Computed values

* O vacancy near the interface of La-doped HfO2/SiO2 on Si(001), 4.8 Å into the amorphous HfO2 from interface 2, the first interface of SiO2 with HfO2, total charge +1, reaction: H in the O vacancy → the vacancy + H on a nearby anion: r2SCAN + transition-state theory with a kT/h prefactor (remark: one path at one site in one model; not checked against measurements) log10 of the ZPE-corrected forward rate constant in s⁻¹ at 125 °C -20.5, log10 of the ZPE-corrected forward rate constant in s⁻¹ at 400 °C -6.6
* single Na atom on suspended pristine single-layer 1H-MoS2, 6% biaxial tension applied: HSE06+rVV10 on r2SCAN+rVV10 geometries (remark: not checked against measurements) ΔE‡ for passage through the sheet, relative to the landing site 3.82 eV
* clean copper (111) surface, reaction [C6H5S]* + HfCl4 → Cl* + [C6H5S]HfCl3 at a full inhibitor layer of benzenethiol (bound by PhSH → C6H5S* + ½ H2; 5.4 per nm²), 1.48 nm² surface unit cell: r2SCAN+rVV10 (remark: not checked against measurements) ΔE_rxn (separated reactants → adsorbed products) 0.40 eV, reaction energy to the fully separated products, referenced to the separated reactants 0.98 eV
* SiH2N(C(CH3)(NCH3))(CH3) adsorbed on Ni/Si-terminated NiSi(111): rev-vdW-DF2 (remark: this method missed its lab check) E_form using CH4, NH3, SiH4 and H2 gases as references 1.74 eV